Within WC, Pd3V [Pm-3m] (+1% biaxial strain parallel to (001)) is found to have a net moment of 0.3 μB per atom.
Within GGA-PBEsol, SnU [P4/mmm] is found to have a net moment of 1.1 μB per atom.
Within r²SCAN, AlGdH6 [R-3m] (at the lattice parameters of PrAlH6) is found to have a net moment of 0.9 μB per atom.
IrBaGeO6 [P312] was studied in LDA+SOC, where its net moment equals 0.1 μB per atom.
Co2InGe [Fm-3m] was studied in r2SCAN+SOC, where its net moment equals 0.4 μB per atom.
Within GGA-PBEsol, Ir3Co [C2/m] (spins 120° spiral) (remark: doubtful) is found to have a net moment of 0.0 μB per atom.
Ni2KIO6 [R3] was studied in PBE0 (remark: not the ground state), where its net moment equals 0.4 μB per atom.
Within DFT-LDA, MnGeSe4 [P2/m] (alternating spin-up and spin-down (001) planes) is found to have a net moment of 0.0 μB per atom.
MnNi5P [P4/mmm] was studied in TASK, where its net moment equals 0.6 μB per atom.
AuPt6Fe [P4/mmm] was studied in SCAN, where its net moment equals 0.6 μB per atom.
Ni2PtRu3 [P3m1] was studied in r²SCAN, where its net moment equals 0.3 μB per atom.
VBaAs2O8 [C2/m] (at p = 5 GPa) was studied in r²SCAN, where its net moment equals 0.1 μB per atom.
Within GGA-PBEsol, Ru4PtPd4Co4 [I4/m] is found to have a net moment of 0.5 μB per atom.
RuCr3Mn2Ta2 [Pmmm] was studied in GGA-PBEsol (remark: doubtful), where its net moment equals 0.3 μB per atom.
Within r²SCAN, TiVAs [P-62m] is found to have a net moment of 0.4 μB per atom.
Within GGA-PBEsol, PbRuO3 [Pnma] (at 4 GPa) (remark: doubtful: the cell's symmetry or starting geometry may have kept it from a lower structure) is found to have a net moment of 0.1 μB per atom.